First-principles data

[hybrid DFT (HSE06)] wurtzite AlN (P63mc), Re on Al's site, charge -1, spin 5/2, about C3v symmetry: total net spin on aluminum atoms = 0.49 electrons, total net spin on nitrogen atoms = 1.06 electrons, total net spin on rhenium atoms = 3.45 electrons
[r2SCAN on HSE06 geometries] sapphire (Al₂O₃), Ni incorporated on the Al sublattice (Ni_Al), -2 charge state, S = 1/2, symmetry close to C1: total net spin on aluminum atoms = 0.00 electrons, total net spin on nickel atoms = 0.93 electrons, total net spin on oxygen atoms = 0.07 electrons
[hybrid DFT (HSE06)] HfZrO₄ (Pc), Al-Ta pair (Al_Zr–Ta_Hf), polar orthorhombic, layer-by-layer Hf/Zr ordering on (001), defect charge -1, total spin 1/2, defect point group ≈ C1: total net spin on aluminum atoms = 0.00 electrons, total net spin on hafnium atoms = 0.04 electrons, total net spin on oxygen atoms = 0.23 electrons, total net spin on tantalum atoms = 0.69 electrons, total net spin on zirconium atoms = 0.05 electrons